Calculated properties

tetragonal AlPt3 (P4/mbm, tetragonal), Rh substitutional on Pt (site 3 of 3), 1/24 substitution / MACE-MPA-0 (machine-learned potential) / substitution energy: 0.18 eV
TaV2 (P63/mmc) / HSE06 (remark: doubtful: it includes the strain energy of another functional's geometry) / heat of formation: -0.19 eV atom⁻¹
(1 0 0)-oriented B19 MoRh surface (Pmma, orthorhombic), t_film = 6.6 Å / PBEsol / surface energy σ: 2.81 J m⁻²
PdAu4Ag4 (I4/mmm) / r²SCAN+D3(BJ) / heat of formation: -0.10 eV atom⁻¹
O8Ti3W (C2/m, monoclinic) / HSE06 / density of electronic states g(E) within roughly 0.4 eV on either side of the Fermi level: 0.144 states/eV per atom / spin polarization near E_F: 90.76 % / max. atomic spin moment m_s: 0.657 Bohr magnetons
Pd2AuCu2 (C2/m) / EAM (force field) (remark: without LO-TO splitting) / top zone-centre optical mode: 199 cm⁻¹
Cu4InLa2Zn3 (P-4m2, tetragonal), neutral missing Cu atom (site 3 of 3), cell size N_atoms = 30 / BEEF-vdW / density of electronic states g(E) within roughly 0.4 eV on either side of the Fermi level: 0.696 states/eV per atom
(1 0 0)-oriented B2Ba2CdO6 surface (C2/m, monoclinic), t_film = 8.5 Å / MACE-MPA-0 (machine-learned potential) / surface energy σ: 0.73 J m⁻²
MgCrPd6 (Pmmm), Cu substituting for Cr, 1 in 4 / r2SCAN / substitution energy: 0.52 eV
Mo3RbS3 (P63/m, hexagonal), Mn substitutional on Mo, 16.7% Mn doping / BLYP (remark: doubtful: the moment doesn't fit the electron count, so bands are partly filled on this k-mesh) / total magnetic moment per cell: 1.328 Bohr magnetons / max. atomic spin moment m_s: 1.720 Bohr magnetons
Al2Se3 (Cm) / HSE06 / directionally averaged hole effective mass (harmonic mean): 0.867 m_0
(0 1 0)-oriented double perovskite Ca2FeO6Re surface, t_film = 5.5 Å / r2SCAN (remark: doubtful: it includes the strain energy of another functional's geometry) / surface energy σ: 1.19 J m⁻²
AlAs4In4Sb (I-4m2, tetragonal), Cd substitutional on Al, 1/5 substitution / r2SCAN / substitution energy: 0.97 eV
Ru2SnZr (P4/mmm, tetragonal), neutral O interstitial defect, supercell size: 32 atoms, reference: pure elements / HSE06 (remark: doubtful: it includes the strain energy of another functional's geometry) / formation enthalpy: -0.70 eV
Ag4SiSe4 (Cm), Pb substituting for Ag (site 2 of 3), 1 in 16 / PBEsol / unit cell dimension a: 9.241 Å / b-axis length: 8.725 Å / lattice parameter c: 6.672 Å / average bond length at the dopant site (7 nearest neighbors): 3.029 Å / volume change per atom: 2.456 %
Fe5CoNi4, (110) film, about 8 Å thick ({310} on the underlying tetragonal axes) / HSE06 / magnetization M: 2.07 μ_B/atom
Ca2CdI6 (C2/m, monoclinic) / PET-MAD-S 1.6+D3(BJ) (machine-learned potential) / heat of formation: -1.73 eV atom⁻¹
LaNi3Zn2, (110) thin film, approximately 12 Å thick, indexed in the ordered unit cell, with Pt on the outermost Ni sites / HSE06 / density of electronic states g(E) within roughly 0.2 eV on either side of the Fermi level: 0.383 states/eV per atom
Bi2Cu4In3Sn3 (Cm, monoclinic) / MACE-MPA-0 (machine-learned potential) / cell volume per atom: 23.8 A^3/atom
Zr4RuOs3Fe4Sn4 (P-43m) / PET-OMat-S (machine-learned potential) / cell volume per atom: 16.3 A^3/atom
stannite-type CdCu2GeTe4, Ca substitutional on Cu, 1/8 substitution / r²SCAN+SOC (remark: doubtful: it includes the strain energy of another functional's geometry) / substitution energy: -1.72 eV
GaS (Pnnm), neutral S vacancy, 64-atom cell, S-rich / LDA (remark: doubtful: it includes the strain energy of another functional's geometry) / formation enthalpy: 3.09 eV
(11-20)-oriented Al3As4In surface (P3m1, trigonal), t_film = 6.1 Å / PET-OMat-S (machine-learned potential) / surface energy σ: 0.57 J m⁻²
Mo3S2Se4, neutral missing Mo atom (next to 1 S and 5 Se) in a sheet, cell size N_atoms = 27 / HISS (remark: doubtful) / electron affinity (EA): 4.97 eV